Within DFT (LDA), AgMnO2 in C2/m (+1% biaxial strain in the (100) plane) (remark: not the ground state) is found to have a density of states within about 0.2 eV of the Fermi level of 0.257 states/eV per atom, a mean Fermi velocity of 2.037 10⁵ m/s, a spin polarisation near the Fermi level of 4.56 % and a largest spin moment on one atom of 3.536 μB.

AuS₂Br in C222₁ was studied in HSE06+D3, where its lowest optical phonon at the zone centre (negative if imaginary) equals 33.79 cm⁻¹.

Within DFT (LDA), β1-trinickel silicide is found to have a volume of 10.1 Å³/atom.

Within PBEsol0, CdInPS in R3m is found to have a calculated smallest direct gap of 2.074 eV.

CsH₂N in P1 was studied in DFT-PBEsol (remark: without LO-TO splitting), where its highest zone-center phonon frequency equals 3352 cm-1.

Within DFT-PBEsol, Bi₂Ir in Fm-3m is found to have an elastic constant C44 of 25.64 GPa, a Poisson's ratio (Hill average) of 0.357, a longitudinal speed of sound in a polycrystal of 3.411 km/s, a transverse speed of sound in a polycrystal of 1.610 km/s and an elastic Debye temperature of 185.6 K.

Within hybrid DFT (HSE06), MAX-phase Ta₂GaC (+2.4% biaxial strain in the (0001) plane, other dimensions held) is found to have a lowest optical phonon at the zone centre (negative if imaginary) of 59.72 cm⁻¹.

Within SevenNet-l3i5 (machine-learned potential), Eu2AgMg in Amm2 (remark: doubtful: it relaxed to a cell whose proportions differ from the given one's by over 8%; without LO-TO splitting) is found to have a highest zone-center phonon frequency of 183 cm-1.